Calculated properties

According to r2SCAN, Mg(IO3)2 in P21 has a formation energy of -0.98 eV per atom.
At the r2SCAN+rVV10 level, Cu2V4O11 in C2/m shows a formation energy of -2.16 eV per atom.